{"compound": "ZnO(10-10) deposited on monoclinic BiVO4(11-1)", "method": "r2SCAN+rVV10", "work of separation [J/m²]": 0.992, "shortest distance across [Å]": 1.97, "interface dipole [eV]": 0.467}
{"compound": "Ti3V2Ge3", "space_group": "P6_3/mcm", "method": "r2SCAN", "work of adhesion to Ru(0001) by r2SCAN [J/m²]": 3.91}
{"compound": "Li3TaO4(001) deposited on Si(100)", "method": "r2SCAN+rVV10", "shortest distance across [Å]": 1.69, "interface dipole [eV]": -2.04}
{"compound": "half-Heusler ScNiSb", "space_group": "F-43m", "method": "r2SCAN", "calculated least direct gap [eV]": 1.33}
{"compound": "Fm-3m Pd(100) on Fd-3m ZnAl2O4(100), fit 3", "method": "r2SCAN+rVV10", "shortest distance across [Å]": 2.12, "interface dipole [eV]": -0.942}
{"compound": "interface between Ir(001) and corundum-type Al2O3(0001)", "method": "r2SCAN+rVV10", "spacing [Å]": 1.96}
{"compound": "Nb5Se4(110) contact to GdTaO4(11-1)", "method": "r2SCAN+rVV10 with HSE06 band edges", "remark": "this method failed a lab check: a barrier's change between two metals on one substrate; 4f levels left out", "electron barrier [eV]": 1.43, "hole barrier [eV]": 4.18}
{"compound": "Cd0.3125Mg0.6875S/In0.0625Al0.4375Ga0.5As0.8125P0.1875 heterostructure, coherently strained to (110)-oriented Zn0.125Mg0.875S", "method": "HSE06+SOC", "remark": "this method failed a lab check: barrier for electrons", "electron barrier from the first layer into the second [eV]": 0.291}
{"compound": "single-layer MoSe2/Ni(100)", "method": "r2SCAN+rVV10 with HSE06 band edges", "remark": "this method failed a lab check: a barrier's change between two contacts, against spectra", "electron barrier [eV]": 0.812, "hole barrier [eV]": 0.994}
{"compound": "Cu3Sn(001) deposited on AlInP2(001) [zincblende (100)]", "method": "r2SCAN+rVV10", "shortest distance across [Å]": 2.56, "interface dipole [eV]": 0.200}
{"compound": "P63/mmc BN(0001) on F-43m GaSb(110)", "method": "r2SCAN+rVV10 with HSE06 band edges", "valence offset (film less substrate) [eV]": -2.12, "conduction offset (film less substrate) [eV]": 2.78}
{"compound": "CoAl(110) deposited on AgCoO2(10-10)", "method": "r2SCAN+rVV10", "shortest distance across [Å]": 1.82, "interface dipole [eV]": -0.0735}
{"compound": "MoC(11-20) deposited on triclinic HfZrO4(101) [baddeleyite (-101)], coincidence cell 2", "method": "r2SCAN+rVV10", "remark": "this method failed a lab check: work of separation", "work of separation [J/m²]": 2.44}
{"compound": "ZnTe(001)–La interface", "method": "r2SCAN with HSE06 band edges", "remark": "this method failed a lab check: a barrier's change between two contacts on one III–V crystal; this method failed a lab check: a barrier's change between two nitrides or other such compounds on Si or Ge", "electron barrier [eV]": 0.251, "hole barrier [eV]": 1.71}
{"compound": "interface between TiAl(101) and YOF(0001)", "method": "r2SCAN+rVV10", "spacing [Å]": 1.53}
{"compound": "Mg on amorphous Al2O3", "method": "r2SCAN", "remark": "a learned potential made the glass; this method failed a lab check: effective work function on HfO₂", "effective work function [eV]": 3.41}
{"compound": "hexagonal BN(0001) deposited on Ag2O3(110)", "method": "r2SCAN+rVV10", "work of separation [J/m²]": 0.612, "shortest distance across [Å]": 1.47, "interface dipole [eV]": -1.09}
{"compound": "RbLuO2(10-11) deposited on SnO2(110), coincidence cell 2", "method": "r2SCAN+rVV10", "work of separation [J/m²]": 1.57, "shortest distance across [Å]": 2.05, "interface dipole [eV]": -4.83}
{"compound": "amorphous Al0.9Ge0.1O1.55 deposited on GaN", "method": "r2SCAN with hybrid band edges", "remark": "a learned potential made the glass", "hole barrier [eV]": 1.23}
{"compound": "ZnSe(110) deposited on HoNiSb(110)", "method": "r2SCAN+rVV10", "work of separation [J/m²]": 1.03, "shortest distance across [Å]": 2.31, "interface dipole [eV]": 1.12}
{"compound": "I4/mmm TaNi2(110) on P63mc ZnS(0001)A [4H polytype]", "method": "r2SCAN+rVV10 with HSE06 band edges", "remark": "this method failed a lab check: a barrier's change between two metals on one substrate", "electron barrier [eV]": 1.88, "hole barrier [eV]": 1.56}
{"compound": "MoSeS/PtSSe van der Waals heterostructure", "method": "HSE06 with r2SCAN's spin-orbit shift", "calculated lower sheet's gap [eV]": 2.11, "calculated upper sheet's gap [eV]": 1.94}
{"compound": "MoZnAl2", "space_group": "I4/mmm", "method": "r2SCAN", "bulk modulus [GPa]": 154}
{"compound": "P63/mcm Zr5Al3C(10-10) on Fd-3m ZnGa2O4(110)", "method": "r2SCAN+rVV10", "shortest distance across [Å]": 1.97, "interface dipole [eV]": 0.301}
{"compound": "C2/m NbSb2(20-1) on C2/m Sb2AsS2(20-1)", "method": "r2SCAN+rVV10", "shortest distance across [Å]": 3.19, "interface dipole [eV]": 0.358}
{"compound": "Al(110) contact to La2Hf2O7(110)", "method": "r2SCAN+rVV10 with HSE06 band edges", "remark": "this method failed a lab check: a barrier's change between two metals on one substrate", "electron barrier [eV]": 1.29, "hole barrier [eV]": 4.62}
{"compound": "I4/mmm RbAgO(100) on I41/amd YPO4(110), fit 2", "method": "r2SCAN+rVV10", "work of separation [J/m²]": 0.730, "shortest distance across [Å]": 2.09, "interface dipole [eV]": -2.43}
{"compound": "F-43m ScPdSb(100) on P42/mnm TiO2(100), fit 2", "method": "r2SCAN+rVV10 with HSE06 band edges", "valence offset (film less substrate) [eV]": 3.31, "conduction offset (film less substrate) [eV]": 0.333}
{"compound": "Re(0001) contact to InSe(0001) (P-6m2)", "method": "r2SCAN+rVV10 with HSE06 band edges", "remark": "this method failed a lab check: a barrier's change between two metals on one substrate", "electron barrier [eV]": -0.0675, "hole barrier [eV]": 1.17}
{"compound": "VN(100) deposited on CdO(100)", "method": "r2SCAN+rVV10", "shortest distance across [Å]": 2.03, "interface dipole [eV]": -0.130}
{"compound": "BaZnO2(01-12) deposited on InN(11-20)", "method": "r2SCAN+rVV10", "work of separation [J/m²]": 1.61, "shortest distance across [Å]": 2.06, "interface dipole [eV]": -0.529}
{"compound": "Fm-3m Au(100) on I4/mmm Rb2CaH4(001)", "method": "r2SCAN+rVV10", "remark": "this method failed a lab check: work of separation", "work of separation [J/m²]": 0.716}